Computed values

VFe5Ga2 in #141 / GGA-PBE / energy of formation: -0.1 eV per atom
Li2NiMnO4 in #10, element: Li / r²SCAN+U / mean binding energy of the Li: 4.03 eV per atom / mean voltage for removing all the Li: 4.03 V / swelling with the Li, against the emptied crystal: 7.5 % / energy above rivals with all the Li removed: 162 meV per atom / mean voltage of taking out all its Li: 4.03 V
EuPdGa in #62 / r²SCAN / density: 8.64 g/cm³ / energy above competing phases: -20 meV/atom / cohesive energy: 3.82 eV/atom / states at Fermi level: 0.91 per eV per atom
CaLu2O4 in #160 / r²SCAN / density: 7.88 g/cm³ / energy above competing phases: 166 meV/atom / cohesive energy: 6.67 eV/atom [lab value: CaLu2O4 (CaFe2O4 type, Pnma): density = 8.09 g/cm³ (single crystal, X-ray diffraction)]
CuSe2Br in P21/c / DD-RSH-CAM with spin-orbit coupling / computed excess of the least direct gap over the band gap by DD-RSH-CAM: 0.04 eV
Ba5Nb2O9(O2) in #12 / r²SCAN / computed least direct gap: 3.09 eV
CsTl4BrF4 in #10 / GGA-PBEsol / density: 7.44 g/cm³
LiBO2 in #45, spin-restricted / r²SCAN+rVV10 / bulk modulus: 67 GPa
LaNiGeH in #109 / GGA-PBE / density: 6.97 g/cm³ / energy above competing phases: 59 meV/atom / cohesive energy: 4.36 eV/atom / states at Fermi level: 0.72 per eV per atom
Na5Sm2NbO8 in C2/m / HSE / energy of formation: -2.5 eV per atom
Li2SiO3 in #36 / the Bethe-Salpeter equation (on r²SCAN's bands) / binding energy of the lowest singlet exciton by the Bethe-Salpeter equation: 1.248 eV / height of the first bright exciton above the lowest singlet: 0.000 meV / total oscillator strength of the first bright exciton: 0.60 per nm³ / best-polarised oscillator strength of the first bright exciton: 1.8 per nm³ / height of the lowest singlet exciton above the lowest triplet: 235.3 meV
LaAc3Fe4O12 in #137 / r²SCAN+U / net moment: 0.0 μB per atom
FeMoO4·H2O in #15 / r²SCAN+U / computed least direct gap: 2.27 eV
Na2CO3 in C2/m / GGA-PBE / density: 2.44 g/cm³ / energy above competing phases: -225 meV/atom / cohesive energy: 4.96 eV/atom [lab value: density = 2.533 g/cm³, cohesive energy = 2809.5 kJ/mol (enthalpy of atomisation at 298 K)]
NaOs2O6 in #225 / r²SCAN / energy of formation: -1.2 eV per atom
Cu4ThO8 in I4/mmm / r²SCAN / energy of formation: -1.2 eV per atom